Computed values

Q: What does PBEsol give for KYTe₂ [P3̄m1]?
A: The Debye temperature from elastic constants is 198.0 K.